Simulation summary

Formula & Space group & System & Theory & Remark & γ$_{surf}$ [J/m²] \\
\hline
As$_{4}$Ca$_{5}$P$_{4}$ (010) & #12 & 18.1-Å-thick slab & DFT-r2SCAN & - & 0.64 \\
SeSnTe (110) & #62 & 7.8-Å-thick slab & vdW-DF3-opt2 & doubtful: it includes the strain energy of another functional's geometry & 0.33 \\
BaSrCl4 & R-3m & (11-20) surface, 10.0 Å film & MACE-MPA-0 (machine-learned potential) & - & 0.23 \\
CoTa$_{5}$ (100) & #12 & 19.2-Å-thick slab & HSE12s & doubtful: it includes the strain energy of another functional's geometry & 3.19 \\
Rh$_{2}$Si (100) & #62 & 10.7-Å-thick slab & r²SCAN+rVV10 & - & 2.70 \\
Al$_{5}$Ni$_{2}$Pt$_{2}$Ru (110) & #99 & 4.2-Å-thick slab & HSEsol+SOC & doubtful: it includes the strain energy of another functional's geometry & 1.91 \\
Hg$_{2}$S$_{3}$TeZn$_{2}$ (11$\bar{2}$0) & #156 & 4.0-Å-thick slab & DFT-r2SCAN & - & 0.12 \\
CHfN$_{2}$Nb$_{3}$ (010) & #44 & 11.1-Å-thick slab & DFT (LDA) & doubtful: it includes the strain energy of another functional's geometry & 2.14 \\
Ba$_{3}$LaO$_{4}$ (100) & #139 & 10.7-Å-thick slab & r²SCAN+D4 & - & 0.45 \\
Zn3SSeTe & Imm2 & (100) surface, 10.1 Å film & DFT-PBEsol & - & 0.37 \\
Mg2Zn3S5 & I-4m2 & (100) surface, 7.7 Å film & DFT-r2SCAN & - & 0.58 \\
Ag$_{3}$Zr$_{4}$ (100) & #139 & 5.0-Å-thick slab & DFT (LDA) & doubtful: it includes the strain energy of another functional's geometry & 2.08 \\
IrCo & P-6m2 & (11-20) surface, 6.6 Å film & DFT (LDA) & doubtful: it includes the strain energy of another functional's geometry & 3.28 \\
Bi$_{3}$S$_{3}$Se (010) & #11 & 3.8-Å-thick slab & rev-vdW-DF2 & doubtful: it includes the strain energy of another functional's geometry & 0.32 \\
Hf2Se3 & P21/m & (010) surface, 5.5 Å film & DFT-r2SCAN & - & 0.82 \\
Ni$_{5}$Pt (101) & #123 & 12.5-Å-thick slab & PET-OMat-S (machine-learned potential) & - & 2.13 \\